Calculated properties

| compound | symmetry | functional | remark | result |
|---|---|---|---|---|
| Sr8InGa2 | C2/m, #12 | r²SCAN | - | stiffness matrix element C46 -0.9 GPa |
| beta-RuP4 | - | r²SCAN | - | stiffness matrix element C24 2.6 GPa; stiffness matrix element C25 5.0 GPa; stiffness matrix element C26 -16.9 GPa; stiffness matrix element C34 7.3 GPa; stiffness matrix element C35 -1.5 GPa; stiffness matrix element C36 18.4 GPa |
| La4SiO2 | Cmcm, #63 | r²SCAN | - | stiffness matrix element C44 42.7 GPa; stiffness matrix element C55 46.8 GPa; stiffness matrix element C66 48.4 GPa |
| C10H6CdN10O6 | C2/c, #15 | r2SCAN+rVV10 | - | stiffness matrix element C46 -3.2 GPa |
| SrCa4Mg2 | Cmmm, #65 | r²SCAN | - | stiffness matrix element C44 5.6 GPa; stiffness matrix element C55 7.2 GPa; stiffness matrix element C66 5.1 GPa |
| Mn3Cr3V2O16 | P1, #1 | r2SCAN+U | - | stiffness matrix element C11 257 GPa; stiffness matrix element C12 73.5 GPa; stiffness matrix element C13 70.5 GPa; stiffness matrix element C22 266 GPa; stiffness matrix element C23 73.4 GPa; stiffness matrix element C33 193 GPa |
| LaAgTe2 | P21/c, #14 | r2SCAN+rVV10 | - | stiffness matrix element C11 52.6 GPa; stiffness matrix element C12 33.4 GPa; stiffness matrix element C13 37.2 GPa; stiffness matrix element C22 90.6 GPa; stiffness matrix element C23 38.8 GPa; stiffness matrix element C33 83.9 GPa |
| Ho4PdGa12 | Im-3m, #229 | r²SCAN | - | stiffness matrix element C11 167 GPa; stiffness matrix element C12 50.2 GPa; stiffness matrix element C44 61.8 GPa |
| BaTe6 | P21/m, #11 | r2SCAN+rVV10 | elastically unstable | stiffness matrix element C11 51.9 GPa; stiffness matrix element C12 16.1 GPa; stiffness matrix element C13 9.9 GPa; stiffness matrix element C22 74.3 GPa; stiffness matrix element C23 19.3 GPa; stiffness matrix element C33 14.3 GPa |
| Sr2Pd3CuSi4 | P-4m2 | r²SCAN | - | stiffness matrix element C11 169 GPa; stiffness matrix element C12 47.8 GPa; stiffness matrix element C13 79.5 GPa; stiffness matrix element C33 137 GPa; stiffness matrix element C44 54.3 GPa; stiffness matrix element C66 27.9 GPa |
| VO2 | I4/m, #87 | r2SCAN+U | - | stiffness matrix element C11 171 GPa; stiffness matrix element C12 144 GPa; stiffness matrix element C13 102 GPa; stiffness matrix element C33 311 GPa; stiffness matrix element C44 88.3 GPa; stiffness matrix element C66 44.9 GPa |
| Ba8Ca2Mg | C2/m | r²SCAN | - | stiffness matrix element C44 8.0 GPa; stiffness matrix element C55 6.6 GPa; stiffness matrix element C66 5.2 GPa; stiffness matrix element C15 -1.9 GPa; stiffness matrix element C25 -2.0 GPa; stiffness matrix element C35 3.7 GPa |